Simulation summary

According to PET-OMat-S (machine-learned potential), rutile (titanium dioxide) (ε_biax = -1.2% in the (110) plane) has a strain-induced change in total energy of 5.618 meV/atom and a ⟨σ∥⟩ (tension positive) of -7.169 GPa. At the PET-OMat-S (machine-learned potential) level, rhombohedral Co₃Ge₂Se₂ (space group R3̄m) (uniaxially strained by -2.4% along [0001]) shows a strain-induced change in total energy of 3.462 meV/atom and an applied uniaxial stress (σ > 0 for tension) of -3.369 GPa.